Ba2Sr2HfNbTi2O12 in P-4m2, #115 was studied in MACE-MPA-0 (machine-learned potential) (remark: doubtful: the cell and its end members may not have kept one structure), where its mixing enthalpy with respect to P4/nmm BaSrHfTiO6 and P4/nmm BaSrNbTiO6 equals -12.39 meV atom⁻¹.